Simulation summary

Crystal & Case & Functional & Remark & Nonlocal dispersion contribution to the adsorption energy [eV] \\
\hline
GeH$_{4}$ on unpassivated, bare Ti(0001) & coverage 0.84 per nm², reacted: split into GeH (on Ti) and 3 × H (on Ti), 3 Ge-H bonds opened & r2SCAN+rVV10 & the slab's magnetism is unchecked; the slab's magnetism is probably much exaggerated & -0.26 \\